First-principles data

[r2SCAN] tetragonal ordered In0.5Al0.5P (P-4m2, tetragonal), substitutional sodium impurity at the indium site (Na(In)): number of singly occupied orbitals in the +1 charge state = 1, number of singly occupied orbitals in the -1 charge state = 1, number of singly occupied orbitals in the -2 charge state = 0.0, local magnetic moment on the Na atom in charge state +1, within its PAW sphere = 0.00 Bohr magnetons, local magnetic moment on the Na atom in charge state -1, within its PAW sphere = 0.01 Bohr magnetons